Formula & Symmetry & Functional & Lattice parameter a [Å] & Cell length c [Å] & Density ρ [g/cm³] & Mean distance to the closest neighbouring atom [Å] \\
\hline
In$_{2}$AlSb$_{3}$ & P3m1 & DFT (PBEsol) & 4.529 & 11.07 & 5.254 & 2.741 \\